First-principles data

| compound | space group | system | theory | remark | result |
|---|---|---|---|---|---|
| HfF4(100) | - | reaction Hf* + F* + CH4(g) → Hf(CH3)* + HF(g) at a top Hf atom (originally bonded to 6 F), surface area of 1.52 nm² per cell | HSE06-D3(BJ)//r²SCAN+rVV10 | not checked against measurements | ΔE_rxn for the ligand-uptake step 2.19 eV |
| underdense amorphous InGaZnO4 of density 5.53 g/cm³ | - | O atom (bonded to 2 In and 1 Ga; 3.55 Å from the defect) at an O vacancy holding one H (charge +1; as H on metal; the missing O was bonded to 4 In; nearest metals In at 2.2 Å, In at 2.3 Å, In at 2.5 Å, In at 2.5 Å and Ga at 3.5 Å) | HSE06 on r²SCAN geometries | such values missed their lab check; a learned potential made the glass | nuclear quadrupole coupling constant C_Q of ¹⁷O 5.64 MHz |
| monoclinic (P21/c) HfO2 with Al on 12.5% of the cation sites and compensating vacancies on 3.12% of the O sites, with the dopants filling adjacent cation planes in turn, normal to the polar phase's a axis | - | fully relaxed Hf28Al4O62 supercell | LDA | not checked against measurements | ⟨ε_∞⟩ 4.77 |
| aqueous-phase Si–N bond breaking by HCl in silicon nitride modeled by the Si(OH)3-NHSiH3 cluster | - | 3 additional explicit water molecules, 1 M preassociated etchant, associative pathway | PBE0-D3(BJ)/SMD//B3LYP-D4 | this method missed its lab check | G_rel of the reactant complex (RC) at 25 °C, with the infinitely separated reactants set to zero -6.6 kJ mol⁻¹; G(TS1) − G(separated reactants) for Si–Cl formation at 25 °C 33.9 kJ mol⁻¹; ΔG(separated reactants → intermediate adduct) at 25 °C 26.9 kJ mol⁻¹; Gibbs energy at 25 °C of the second transition state, where the silicon–nitrogen bond breaks, referenced to infinitely separated reactants 49.8 kJ mol⁻¹; G(product complex) − G(separated reactants) at 25 °C 6.2 kJ mol⁻¹ |
| gas-phase dissociative electron attachment e⁻ + W(SiMe3)F5 → W(SiMe3)F4 + F⁻ | - | - | ωB97M-V//ωB97X-D3(BJ) | not checked against measurements | reaction threshold energy from thermochemistry at 0 K 0.90 eV |
| the aqueous cleavage of the Ga-O bond of Ga(OH)F(H2O)-OGa(OH)2(H2O) (a cluster model of Ga2O3) by HF2⁻ | - | 3 further explicit waters, etchant at 1 mol/L, a path on which the metal first binds the new group | ωB97M-V/C-PCM//B3LYP-D4 | this method missed its lab check; includes the metal's uptake of water; the metal may hold too few waters; forms with a further bridge, which can be much lower, were left out | G(product complex) − G(separated reactants) at 25 °C -42.9 kJ mol⁻¹ |
| Ni_3 cluster on Ru(0001) with a 1/4 ML (2×2) O overlayer in hcp hollow sites | - | most stable flat-lying geometry | r²SCAN+rVV10 | the slab's magnetism may be an artefact | r_min(Ni-Ni) within the cluster 2.34 Å; distance to the nearest surface O atom 1.92 Å; net Bader charge of the cluster 0.76 e; sum of the Hirshfeld spin moments of the cluster atoms 2.1 μ_B; energy to detach the cluster from the support with its shape held frozen (positive if bound) 7.79 eV |
| diamond-cubic Ge | Fd-3m | Si at a substitutional site next to C at a substitutional site, at the measured lattice, charge 0, atom: Ge with 1 C at 2.12 Å and 3 Ge at 2.50 to 2.51 Å, 2.1 Å from the defect | PBEsol ΔSCF on r²SCAN geometries | such values missed their lab check; one k-point can split like atoms by about 0.3 eV; less sure, as charge may have moved towards the hole | Ge 2p core-level shift (CLS) referenced to the ideal bulk crystal 0.33 eV |
| reaction H2* → 2 H* on Si-terminated tetragonal MoSi2(112) precovered with 16.9 Si per nm² | - | in-plane cell area 1.24 nm² | r²SCAN+rVV10//rev-vdW-DF2 | the same calculation in rev-vdW-DF2 missed its lab check on clean surfaces' barriers; the layer has a lower arrangement that the search missed; the surface itself rearranges; counts from the reactant's rearranged layer | E_TS relative to the gas-phase reactant 0.69 eV; transition-state energy relative to that on the clean surface, both referenced to the gas phase 0.08 eV |
| OH-terminated amorphous SiO2 (4.1 OH nm⁻²) | - | trimethylaluminium adsorbed on a full inhibitor layer of acetic acid (bound by AcOH + OH* → C2H3O2* + H2O; 3.4 per nm²), at a gas pressure of 10 Pa, in a 1.45 nm² simulation cell | transition-state theory on r²SCAN+rVV10 | not checked against measurements; one patch of a glass that a learned potential made; the slab has a lower form; with estimated vibrations | common logarithm of the fraction of sites occupied by the intact molecule at equilibrium at 250 °C, disregarding reactions -2.7 |
| alpha-Al2O3 | R-3c | O-vacancy-assisted migration of O-site S, path: the lowest for long-range travel, charge +2 | HSE06 | not checked against measurements | activation energy for migration 2.35 eV |
| a 5-atom Ru cluster on monolayer h-BN | - | lowest form found, unreacted with the surface | PBEsol | the same calculation in r2SCAN+rVV10 missed its lab check | per-atom dissociation energy of the supported cluster into isolated adatoms 2.82 eV; energy cost of splitting off one atom as an isolated adatom 4.75 eV; energy per atom relative to the bulk metal 3.33 eV; cohesive energy per atom of the adsorbed cluster, including its bonding to the surface, vs. free atoms (positive = bound) 4.44 eV; dissociation energy into adsorbed 3-atom and 2-atom clusters 6.12 eV |
| orthorhombic Sb2Se3 | - | substitutional Si on the Sb site, 4c Wyckoff site, 5 Se neighbors, mean distance 2.84 Å | r²SCAN+rVV10 with HSE06 band edges | a lower state may be missing; this method missed its lab check on levels | ZPL for capture of a valence-band hole (initial charge state -1) 0.83 eV; lattice reorganization energy λ (h⁺ capture, initial q = -1) 0.45 eV; average phonon energy ⟨ħω⟩ for hole trapping at a defect of charge -1 21 meV; lower bound on the HR factor for hole capture at charge -1 21.6; classical activation barrier to radiationless hole capture at a centre of charge -1 0.08 eV; PL band width W(300 K) for hole capture by the -1 state 0.37 eV |
| gas-phase ion-pair process e⁻ + B(NH2)2 → B(NH2)⁺ + NH2⁻ + e⁻ | - | - | PBE0-D3(BJ)//ωB97X-D3(BJ) | not checked against measurements | reaction threshold energy from thermochemistry at 0 K 12.40 eV |
| the reaction Ni(CH2CHCH2)Cp(g) + 2 SiH3Cl(g) → NiSi2(s) + 4 C2H2(g) + 3 H2(g) + 2 HCl(g) | - | - | CCSD(T) with measured sublimation enthalpies and rev-vdW-DF2's formation energy of the solid | - | ΔH_rxn(298 K) 7.33 eV |
| bare Si(100) slab with p(2×2) dimer buckling | - | C atom (bonded to 3 H and N; one of 4 alike) of intact adsorbed SiH2(NMe2)2, surface concentration Γ = 0.85 nm⁻² | r²SCAN ΔSCF on r²SCAN+rVV10 geometries | not checked against measurements; partly dissociated, with a bond stretched by over 18% | core-level C 1s binding-energy shift (relative to C bonded to 3 H and N in gaseous SiH2(NMe2)2) -0.11 eV; initial-state part of the C 1s shift (relative to C bonded to 3 H and N in gaseous SiH2(NMe2)2) 1.65 eV; final-state (screening) part of the C 1s shift (relative to C bonded to 3 H and N in gaseous SiH2(NMe2)2) -1.76 eV |
| amorphous oxide of In and Zn in the atomic ratio 2:1 | - | In atom (neighbours O at 2.02, 2.08, 2.16 and 2.18 Å; H at 1.85 Å; nearest metal In at 3.17 Å; 1.85 Å from the defect) at an O vacancy holding one H (charge -1; as H on metal; the missing O was bonded to 3 In; nearest metals In at 1.5 Å, In at 2.1 Å, In at 2.4 Å, Zn at 2.4 Å and In at 3.6 Å) | r2SCAN | such values missed their lab check, which had only other elements; a learned potential made the glass; it may ionize in a larger cell; metals trap two of the electrons, and in HSE06 such forms are almost never as stable as charge +1; includes a lasting rearrangement of the glass | QCC C_Q for In-115 221 MHz; η (EFG) 0.70 |
| amorphous oxide of In and Ga in the atomic ratio 1:1 | - | Ga atom (bonded to 6 O; 3.75 Å from the defect) at an O vacancy holding one H (charge +1; as H on metal; the missing O was bonded to 3 In and 1 Ga; nearest metals Ga at 1.8 Å, In at 2.3 Å, In at 2.4 Å, Ga at 3.2 Å and In at 3.3 Å) | LAK on r²SCAN geometries | such values missed their lab check; a learned potential made the glass | ⁷¹Ga quadrupole coupling C_Q (eQV_zz/h) -15.5 MHz |
| amorphous Si3N4 surface with 4.3 NH2 and 4.3 NH groups per nm² | - | F atom (in C4F5; bonded to C; F-C 1.37 Å; one of 3 alike) of reacted hexafluorobutadiene (split into C4F5 (on N) and F (on Si)), surface concentration Γ = 0.86 nm⁻² | r²SCAN+rVV10 | one small patch, and a learned potential made the glass; the surface is metastable, as it has a lower form; other products may be lower | vertical offset Δz from the highest non-H atom of the pre-adsorption surface 1.9 Å |
| the gas-phase dissociative electron attachment e⁻ + Sn(OH)(OiPr) → Sn(OH) + OiPr⁻ | - | - | ωB97M-V//ωB97X-D3(BJ) | not checked against measurements | reaction threshold energy from thermochemistry at 0 K 1.84 eV |
| epitaxial Hf strained to the in-plane lattice of Mg(0001) | - | 2 ML coverage | r²SCAN+rVV10 | - | Φ 4.28 eV; nearest-neighbor distance from the first layer to substrate Mg 3.20 Å; abs(m_s) per atom in the topmost layer, Hirshfeld partitioning 0.95 μ_B; E_d − E_F of the surface layer 1.69 eV |
| clean rhodium (111) surface | - | ordered monolayer of the thiol C12H26S (R-SH → RS* + ½ H2, R = dodecyl), molecules packed at 5.36 per nm², 1 to a cell | BEEF-vdW on rev-vdW-DF2 geometries | not checked against measurements | per-molecule reaction energy ΔE_r (from the uncoated surface and gaseous reactant, ΔE_r < 0 favorable) -2.30 eV; φ (uncoated substrate) 5.36 eV |
| pristine (100) surface of TiN | - | reaction Mo(NtBu)2(NMe2)2 → Mo(NtBu)2(NMe2)* + NMe2* (Mo(NtBu)2(NMe2)2 = bis(tert-butylimido)bis(dimethylamido)molybdenum) at a full inhibitor layer of ethanol (bound by EtOH → C2H5O* + ½ H2; 6.7 per nm²), A = 1.78 nm² per cell | r²SCAN+rVV10 | not checked against measurements; from a constrained structure, not a true saddle | energy of the transition state with respect to the separated reactants 3.20 eV; activation barrier from the adsorbed state 3.85 eV; transition-state energy difference between the inhibited and uninhibited surfaces (inhibited − uninhibited, each at its best site) 6.23 eV |
| Ni4N | Pm-3m | - | rev-vdW-DF2 | - | maximum phonon frequency without LO-TO splitting 646 cm^-1; zero-point energy 0.044 eV atom⁻¹; S_vib at 298 K per mole of formula units 156.3 J/(mol K) |
| centrosymmetric orthorhombic (Pbcn) HfO2 with Lu dopants on 6.25% and Nb dopants on 6.25% of the metal sites | - | zero external stress, random alloy modelled by one Hf28Lu2Nb2O64 SQS | r²SCAN+rVV10 | - | average effective coordination number of Lu 5.9; mean bond distance of Lu to its bonded neighbours 2.184 Å; average effective coordination number of Hf 5.8; mean bond distance of Hf to its bonded neighbours 2.079 Å; average effective coordination number of Nb 5.6; mean bond distance of Nb to its bonded neighbours 1.983 Å |
| gas-phase reaction Ga(SH)3 → Ga(SH)2 + SH | - | - | r²SCAN-D4//PBE0-D3(BJ) | not checked against measurements | reaction enthalpy for bond cleavage at 298 K 328.4 kJ mol⁻¹ |
| monoclinic ZrO2(-111), hydroxylated (4.5 bridging OH per nm²) | - | bis(ethylcyclopentadienyl)ruthenium adsorbed on a full inhibitor layer of butanethiol (bound by BuSH + OH* → C4H9S* + H2O; 3.0 per nm²), A = 1.33 nm² per cell | transition-state theory on optB88-vdW//r²SCAN+rVV10 | not checked against measurements; with estimated vibrations | Arrhenius activation energy E_a,des for desorption of the intact molecule, T = 250 °C 0.99 eV; log10 of the rate coefficient for molecular desorption in s⁻¹ at 150 °C 6.4; log10 of the rate coefficient for molecular desorption in s⁻¹ at 250 °C 8.7; log10 of the rate coefficient for molecular desorption in s⁻¹ at 350 °C 10.2 |
| MeOH adsorbed on bare rutile SnO2(110) | - | undissociated, 0.78 molecules/nm² | r²SCAN+rVV10 | - | surface distortion energy 0.37 eV; ΔE_def of the adsorbate 0.37 eV; interaction energy of the deformed adsorbate and surface -2.65 eV; nonlocal dispersion contribution to the adsorption energy -0.25 eV; adsorption ΔZPE 0.02 eV; highest harmonic vibrational frequency of the adsorbate 3140 cm^-1 |
| Ga2O3 in the amorphous phase | - | Ga atom (bonded to 5 O; 3.70 Å from the defect) at interstitial H (charge -1; as H on metal; nearest metals Ga at 1.6 Å, Ga at 2.1 Å, Ga at 2.8 Å, Ga at 2.8 Å and Ga at 3.5 Å) | r2SCAN | not checked against measurements; a learned potential made the glass; usually not the lowest form at this charge; without the cell's charged background, about 0.2 eV higher per unit of positive charge; with the core hole its sign may differ | Ga 1s XPS binding energy shift (initial-state approximation) referenced to the mean of all Ga sites in the defect-free film -0.29 eV; initial-state Ga 1s core-level shift (CLS) from the same atom's binding energy in the pristine structure -0.13 eV |
| TiSi2 | Fddd | Ga migration by the vacancy mechanism, on Si's site, paired with a vacancy of Si, axes a < b < c | r2SCAN | not checked against measurements; activation energies built on it missed their lab check | barrier to migration parallel to the (001) plane 0.63 eV; upper bound on the migration barrier for three-dimensional diffusion 0.82 eV; E_saddle,max (solute hops) − E_min (solute–vacancy pair) 0.60 eV |
| first transition state in the aqueous cleavage of the Si-O bond of Si(CH2Cl)(OH)2-OSiH3 (a cluster model of a low-k film or a silane's monolayer) by H3PO4 | - | 3 further explicit waters, etchant at 1 mol/L, associative path; at this point: Si-O forms | B3LYP-D4/C-PCM | - | d(Si–O) for the bond to the leaving group 1.637 Å; absolute value of the imaginary frequency 105 cm^-1; interatomic distance r(Si-O) for the developing bond 2.176 Å; angle θ between the incipient bond and the bond to the leaving group (LG) 81 degrees |
| IrO2 | P4_2/mnm | substitutional Cu on the Ir site, chemical-potential range limited by precipitation of the pure elements or by vacancies forming spontaneously, without other compounds as competing phases | RPBE on r²SCAN geometries | not checked against measurements; a structure wasn't relaxed in its final electronic state | dissolution energy of Cu from bulk Cu (Ir-rich) 0.68 eV; dissolution energy of Cu from bulk Cu (O-rich) -1.15 eV |